Computed values

CaHfO3 [R-3] was studied in r2SCAN, where its average net Bader charge per Ca atom equals 1.60 e, its average net Bader charge per Hf atom equals 2.66 e and its average net Bader charge per O atom equals -1.42 e.
Within r2SCAN, monoclinic Ag3CdF6 [P2_1/c, No. 14] is found to have a minimum silver–fluorine bond distance d_min of 2.12 Å and a minimum cadmium–fluorine bond distance d_min of 2.18 Å.
Within HSE06, UO2Br2 [Pnma] is found to have a calculated energy gap of 2.65 eV.
Within r2SCAN, monoclinic Sc2ZrAu6 [C2/m, No. 12] is found to have an E_f of -0.71 eV atom⁻¹.